Calculated properties

We ran DFT (r2SCAN) on a neutral Te vacancy in La4PoTe3 [Pm-3m] (32-atom cell, from the pure elements) and found that its formation energy is 4.51 eV.

When V_Sr (q = 0) in Sr3AuIn3Ge2 [P31m, No. 157] (27-atom cell, from the pure elements) is calculated with hybrid DFT (HSE06) (remark: doubtful: it includes the strain energy of another functional's geometry), the formation energy is 2.94 eV.

We ran DFT (r2SCAN) on Vac_N (q = 0) in RbVN2 [Fd-3m, No. 227] (32-atom cell, from the pure elements) and found that its formation energy is 2.81 eV.

We ran PET-OMat-S (machine-learned potential) on V_Mg (q = 0) in SrMg2WN4 [Pmn21, No. 31] (32-atom cell, from the pure elements) and found that its formation energy is 5.42 eV.

When a neutral Ti vacancy (site 2 of 2) in Ti3CrN4 [Pmmm] (32-atom cell, from the pure elements) is calculated with DFT-PBEsol, the formation energy is 3.41 eV.

We ran DFT-PBEsol on Ag_La (q = 0) in MgLaAgSi2 [I-4m2, No. 119] (25-atom cell, from the pure elements) and found that its formation energy is 3.59 eV.

When Ag_Pd (q = 0) (site 2 of 4) in Pd9AgZn2 [P4/mmm, No. 123] (48-atom cell, from the pure elements) is calculated with PET-MAD-S 1.6 (machine-learned potential), the formation energy is 0.27 eV.

We ran hybrid DFT (HSE06) on V_O (q = 0) (next to 2 Ir and 4 Li) in Li3IrO4 [P-1, No. 2] (32-atom cell, from the pure elements) (remark: doubtful: it includes the strain energy of another functional's geometry) and found that its formation energy is 3.05 eV.

We ran DFT (r2SCAN) on a neutral In vacancy (next to 2 As, 1 P and 1 Sb) in In8PAs6Sb [Pmm2] (32-atom cell, from the pure elements) (remark: doubtful) and found that its formation energy is 2.95 eV.

When W_Cr (q = 0) in CrV2WN4 [P-6m2, No. 187] (32-atom cell, from the pure elements) is calculated with DFT (LDA) (remark: doubtful: it includes the strain energy of another functional's geometry), the formation energy is -0.06 eV.

When V_O (q = 0) (6-fold site) in Sr2MgRhO6 [I4/m, No. 87] (30-atom cell, from the pure elements) is calculated with SevenNet-0 (machine-learned potential) (remark: not the ground state), the formation energy is 0.68 eV.

When a neutral Sn vacancy (site 3 of 3) in Sn3Ge7Si6 [Cm] (32-atom cell, from the pure elements) is calculated with DFT (r2SCAN), the formation energy is 1.66 eV.

We ran SevenNet-l3i5+D3(BJ) (machine-learned potential) on a neutral Hf-on-Zr antisite in Hf2ZrSiC4 [P3m1] (32-atom cell, from the pure elements) and found that its formation energy is -0.29 eV.

We ran DFT (LDA) on Au_In (q = 0) in YAuIn [P31m, No. 157] (27-atom cell, from the pure elements) (remark: doubtful: it includes the strain energy of another functional's geometry) and found that its formation energy is 0.15 eV.

We ran DFT (r2SCAN) on Sb_Sc (q = 0) (11-fold site) in Sc6IrSb2 [P31m, No. 157] (27-atom cell, from the pure elements) and found that its formation energy is 0.68 eV.

When a neutral S vacancy (site 3 of 4) in Cd2STe [R3m] (48-atom cell, from the pure elements) is calculated with DFT-PBEsol, the formation energy is 2.60 eV.

We ran MACE-MPA-0 (machine-learned potential) on N_i (q = 0) in Ta3Ti2VC6 [P-1, No. 2] (24-atom cell, from the pure elements) and found that its formation energy is 3.04 eV.

We ran DFT (r2SCAN) on Yb_Zn (q = 0) (site 1 of 3) in YbZn11 [I41/amd, No. 141] (24-atom cell, Yb-rich) (remark: doubtful) and found that its formation energy is -0.03 eV.

When a neutral Co vacancy in Sr2RuCoO6 [C2/m] (40-atom cell, from the pure elements) is calculated with WC (remark: doubtful: it includes the strain energy of another functional's geometry), the formation energy is 3.23 eV.

When O_i (q = 0) in NbWCo4 [P-3m1, No. 164] (36-atom cell, from the pure elements) is calculated with MS1 (remark: doubtful: it includes the strain energy of another functional's geometry), the formation energy is -1.16 eV.

We ran DFT (r2SCAN) on Ni_Co (q = 0) (next to 5 Si and 3 Ti) in TiCo2NiSi5 [P3m1, No. 156] (36-atom cell, from the pure elements) and found that its formation energy is -0.16 eV.

We ran DFT-PBEsol on Ir_W (q = 0) in WIr3 [Pm-3m, No. 221] (32-atom cell, W-rich) and found that its formation energy is 1.45 eV.

When a neutral Si vacancy in HfSn2SiO8 [I-4m2] (48-atom cell, from the pure elements) is calculated with hybrid DFT (HSE06) (remark: doubtful: it includes the strain energy of another functional's geometry), the formation energy is 13.50 eV.

We ran DFT (LDA) on V_Zn (q = 0) (site 4 of 4) in HgZn4S3Se2 [Imm2, No. 44] (30-atom cell, from the pure elements) (remark: doubtful: it includes the strain energy of another functional's geometry) and found that its formation energy is 3.78 eV.

We ran WC on Ag_Mg (q = 0) in Mg2Sc3Ag3 [P-1, No. 2] (32-atom cell, from the pure elements) (remark: doubtful: it includes the strain energy of another functional's geometry) and found that its formation energy is -0.24 eV.

When a neutral Sn vacancy in SrSnS2F [P4/nmm] (40-atom cell, from the pure elements) is calculated with PET-MAD-S 1.6 (machine-learned potential), the formation energy is 2.61 eV.

When a neutral Ta vacancy (next to 6 P) in TaNb2AsP2 [Imm2] (48-atom cell, from the pure elements) is calculated with DFT (r2SCAN), the formation energy is 4.63 eV.

When V_Rb (q = 0) (site 1 of 3) in CsRb3Cd2Sn2 [Pm, No. 6] (32-atom cell, from the pure elements) is calculated with r²SCAN+D3(BJ)-ATM, the formation energy is 1.35 eV.

We ran DFT-PBEsol on a neutral S interstitial in NaAuS2O8 [P21/c] (48-atom cell, from the pure elements) and found that its formation energy is 1.57 eV.

We ran hybrid DFT (HSE06) on a neutral Al interstitial in In2AlSb3 [Pmmn] (24-atom cell, from the pure elements) (remark: doubtful: it includes the strain energy of another functional's geometry) and found that its formation energy is 1.17 eV.

When Ga_As (q = 0) (next to 2 Al and 2 Ga) in Ga4Al3As7 [R3, No. 146] (56-atom cell, from the pure elements) is calculated with hybrid DFT (HSE06) (remark: doubtful: it includes the strain energy of another functional's geometry), the formation energy is 3.52 eV.

We ran DFT-PBEsol on Ca_Rh (q = 0) in Ca2Rh3P [R-3m, No. 166] (24-atom cell, from the pure elements) and found that its formation energy is 1.98 eV.